Mg$_2$GaB [P$\bar{3}$m1] by r2SCAN => theoretical density 3.40 g/cm3, ΔE vs. competing phases 75 meV atom⁻¹, cohesive energy E$_c$ 3.21 eV/atom, density of states at the Fermi level 0.31 per eV per atom
Li$_6$Nb$_7$O$_{14}$(0001) surface [P6$_3$/m] by r2SCAN (remark: on (0001), with the saddle 0.81 eV below the gas) => dissociative adsorption barrier of gas-phase H$_2$O (r2SCAN) 0.00 eV
RbTaNb2O8 [P1] by r²SCAN+rVV10 => E$_f$ -2.94 eV/atom
AgCuSiSe3 [Cc] by r²SCAN+rVV10 => net magnetization 0.00 Bohr magnetons per atom